Simulation summary

[r²SCAN] Sc₃PtCu₂O₆ (space group P3̄m1, trigonal): density ρ = 5.99 g/cm^3, energy above the lowest-energy combination of other phases = 110 meV per atom, cohesion energy = 6.06 eV/atom, total density of states (TDOS) at EF = 0.04 per eV per atom
[r²SCAN] Pt₂Na₃ (space group R3̄c, rhombohedral): density ρ = 7.26 g/cm^3, energy above the lowest-energy combination of other phases = 31 meV per atom, cohesion energy = 3.15 eV/atom, total density of states (TDOS) at EF = 0.32 per eV per atom
[r2SCAN+rVV10] Cs₄TeI₂ (space group Cmmm, orthorhombic): density ρ = 3.25 g/cm^3, energy above the lowest-energy combination of other phases = 124 meV per atom, cohesion energy = 2.66 eV/atom
[r²SCAN] Pd₅NiMg₆ (space group P3̄m1, trigonal): density ρ = 6.62 g/cm^3, energy above the lowest-energy combination of other phases = 20 meV per atom, cohesion energy = 3.56 eV/atom, total density of states (TDOS) at EF = 0.43 per eV per atom
[r2SCAN+rVV10] Bi₄SnSb₄Se (space group I4, tetragonal): density ρ = 8.02 g/cm^3, energy above the lowest-energy combination of other phases = 39 meV per atom, cohesion energy = 2.82 eV/atom, total density of states (TDOS) at EF = 0.05 per eV per atom
[r²SCAN] Y₃CaO₂N₂ (space group P4/mmm, tetragonal): density ρ = 5.37 g/cm^3, energy above the lowest-energy combination of other phases = 54 meV per atom, cohesion energy = 6.27 eV/atom, total density of states (TDOS) at EF = 0.15 per eV per atom
[r2SCAN+rVV10] ordered KCdWTe₂Br₁.₅Cl₁.₅ (space group P3̄, trigonal): density ρ = 5.56 g/cm^3, energy above the lowest-energy combination of other phases = 51 meV per atom, cohesion energy = 3.47 eV/atom
[r2SCAN+rVV10] VTcN4H4 (space group Pmma): density ρ = 4.57 g/cm^3, energy above the lowest-energy combination of other phases = -17 meV per atom, cohesion energy = 4.55 eV/atom
[r²SCAN] ZnSrBaTe₃ (space group Pnma, orthorhombic): density ρ = 5.16 g/cm^3, cohesion energy = 3.56 eV/atom
[r²SCAN] Ta₂AgLi₅Te₈ (space group I4̄m2, tetragonal): density ρ = 4.42 g/cm^3, energy above the lowest-energy combination of other phases = 29 meV per atom, cohesion energy = 3.52 eV/atom
[r²SCAN] TiAlB4 (space group P6/mmm): density ρ = 3.86 g/cm^3, energy above the lowest-energy combination of other phases = 38 meV per atom, cohesion energy = 6.04 eV/atom, total density of states (TDOS) at EF = 0.18 per eV per atom
[r²SCAN] Nd₂LaCaTe₄ (space group P4/mmm, tetragonal): density ρ = 6.20 g/cm^3, energy above the lowest-energy combination of other phases = 24 meV per atom, total density of states (TDOS) at EF = 0.49 per eV per atom